transition-state theory on r2SCAN+rVV10 predicts that the reaction Ru(dmbd)(CO)3 → Ru(dmbd)(CO)2* + CO (Ru(dmbd)(CO)3 = tricarbonyl(2,3-dimethylbutadiene)ruthenium) at a full inhibitor layer of trimethoxy(propyl)silane (bound by Si(nPr)(OMe)3 + H* → SiC5H13O2* + CH4O; 2.8 per nm²), less one molecule per cell, on a-SiO₂ with a surface OH coverage of 4.1 per nm² (1.45 nm² cell, gas at 10 Pa) (remark: not checked against measurements; from a constrained structure, not a true saddle; one patch of a glass that a learned potential made; the products lie above the transition state; the slab has a lower form; with estimated vibrations) has a log10 of the prefactor of the reaction from the adsorbed state in s⁻¹ (250 °C) of 11.1 and a log10 of the rate constant of the reaction from the adsorbed state in s⁻¹ (250 °C) of -10.2. transition-state theory on r2SCAN+rVV10 gives the reaction O-H* + HfCp(OMe)3 → O-Hf(OMe)3* + CpH (HfCp(OMe)3 = (cyclopentadienyl)trimethoxohafnium) on OH/NH-covered β-Si₃N₄(0001), with 6.0 OH nm⁻² and 6.0 NH nm⁻² (1.50 nm² cell, gas at 10 Pa) (remark: this method missed its lab check on sticking probabilities; a higher saddle may lie on the way; the slab has a lower form; with estimated vibrations) a log10 of the prefactor of the reaction from the adsorbed state in s⁻¹ (250 °C) of 13.1 and a log10 of the rate constant of the reaction from the adsorbed state in s⁻¹ (250 °C) of 3.2. transition-state theory on r2SCAN+rVV10 predicts that the reaction Hf(NMe2)4 → Hf(NMe2)3* + NMe2* (Hf(NMe2)4 = tetrakis(dimethylamido)hafnium) at a full inhibitor layer of benzotriazole (bound by benzotriazole → C6H5N3*; 2.0 per nm²) on bare W(110) slab (1.48 nm² cell, gas at 10 Pa) (remark: not checked against measurements; with estimated vibrations) has a log10 of the prefactor of the reaction from the adsorbed state in s⁻¹ (250 °C) of 8.2 and a log10 of the rate constant of the reaction from the adsorbed state in s⁻¹ (250 °C) of -8.4. transition-state theory on r2SCAN+rVV10 gives the reaction MoCp2H2 → C10H11Mo* + H* (by C-H scission; MoCp2H2 = bis(cyclopentadienyl)dihydridomolybdenum) at a full inhibitor layer of acetic acid (bound by AcOH → C2H3O* + O* + ½ H2; 3.9 per nm²), less one molecule per cell, on bare Mo(110) slab (1.54 nm² cell, gas at 10 Pa) (remark: not checked against measurements; the inhibitors move aside, over an unknown barrier; with estimated vibrations) a log10 of the prefactor of the reaction from the adsorbed state in s⁻¹ (250 °C) of 13.4 and a log10 of the rate constant of the reaction from the adsorbed state in s⁻¹ (250 °C) of -1.9. transition-state theory on r2SCAN+rVV10 gives the reaction MoOF4 → MoF4* + O* on bare Ru(0001) slab (1.01 nm² cell, gas at 10 Pa) (remark: this method missed its lab check on sticking probabilities; a lower path may exist; a structure isn't fully relaxed; an unconfirmed saddle; the adsorbed molecule has a nearly broken bond; with estimated vibrations) a log10 of the prefactor of the reaction from the adsorbed state in s⁻¹ (250 °C) of 12.8 and a log10 of the rate constant of the reaction from the adsorbed state in s⁻¹ (250 °C) of 8.9. transition-state theory on r2SCAN+rVV10 gives the reaction [C2H3O2]* + MoF6 → F* + [C2H3O2]MoF5* at a full inhibitor layer of acetic acid (bound by AcOH + OH* → C2H3O2* + H2O; 5.4 per nm²), less one molecule per cell, on a-Al₂O₃ with a surface OH coverage of 7.2 per nm² (1.11 nm² cell, gas at 10 Pa) (remark: not checked against measurements; from a constrained structure, not a true saddle; one patch of a glass that a learned potential made; the reference layer relaxed to a lower form; the slab has a lower form; with estimated vibrations) a log10 of the prefactor of the reaction from the adsorbed state in s⁻¹ (400 °C) of 10.3 and a log10 of the rate constant of the reaction from the adsorbed state in s⁻¹ (400 °C) of 4.1. transition-state theory on r2SCAN+rVV10 predicts that the reaction O-H* + Hf(NEtMe)4 → O-Hf(NEtMe)3* + HNEtMe (Hf(NEtMe)4 = tetrakis(ethylmethylamido)hafnium) at a full inhibitor layer of aniline (bound by aniline + OH* → C6H6N* + H2O; 4.2 per nm²), less one molecule per cell, on a-HfO₂ with a surface OH coverage of 6.7 per nm² (1.19 nm² cell, gas at 10 Pa) (remark: not checked against measurements; a surface atom is drawn up, over an unknown barrier; an unconfirmed saddle; crowded by its periodic images; one patch of a glass that a learned potential made; with estimated vibrations) has a log10 of the prefactor of the reaction from the adsorbed state in s⁻¹ (250 °C) of 12.2 and a log10 of the rate constant of the reaction from the adsorbed state in s⁻¹ (250 °C) of 0.4. transition-state theory on r2SCAN+rVV10 predicts that the reaction Ru(EtCp)2 → Ru(EtCp)* + EtCp* (Ru(EtCp)2 = bis(ethylcyclopentadienyl)ruthenium) on pristine (100) surface of TiN (1.16 nm² cell, gas at 10 Pa) (remark: this method missed its lab check on sticking probabilities; a structure isn't fully relaxed; its electronic state is in doubt; with estimated vibrations) has a log10 of the prefactor of the reaction from the adsorbed state in s⁻¹ (250 °C) of 13.2 and a log10 of the rate constant of the reaction from the adsorbed state in s⁻¹ (250 °C) of -6.9. transition-state theory on r2SCAN+rVV10 gives the reaction Si2Cl6 → Si2Cl5* + Cl* on bare Cu(111) slab (0.88 nm² cell, gas at 10 Pa) (remark: this method missed its lab check on sticking probabilities; a lower, reacted state exists) a log10 of the prefactor of the reaction from the adsorbed state in s⁻¹ (250 °C) of 12.8 and a log10 of the rate constant of the reaction from the adsorbed state in s⁻¹ (250 °C) of 6.5.